First-principles data

## MgGeN2 [P-6m2, hexagonal]
PET-OMat-S (machine-learned potential) results
formation energy per atom: -0.18 eV atom⁻¹

## ordered Sn0.5Ge0.5N [Ima2, orthorhombic], (001) in-plane biaxial strain of +0.5%
GGA-PBE results
theoretical direct gap Eg,dir: 1.544 eV

## GeSb2S4 [R3m, rhombohedral]
HSE results
remark: doubtful: the step to a band edge, which was taken from another method's bands, may not hold here
theoretical bandgap energy: 0.21 eV

## Sc2TaNbSe6 [R3, rhombohedral]
GGA-PBE results
density of electronic states g(E) within roughly 0.2 eV on either side of the Fermi level: 0.510 states/eV per atom

## FeO [I-4m2], at 1.5 GPa
LDA results
magnetization M: 0.00 μB/atom

## cubic CaZrO3 [Pm-3m, cubic], Cmmm symmetry prior to relaxation
rigid-ion Morse (force field) results
relative energy vs. the Pm-3m polymorph: 0.00 meV atom⁻¹

## K5AgSe3 [P-62m], +1.5% biaxial strain in the (0001) plane
WC results
theoretical bandgap energy: 1.06 eV

## Sr3VMnO8 [R3m, rhombohedral]
GGA-PBEsol results
magnetization M: 0.15 μB/atom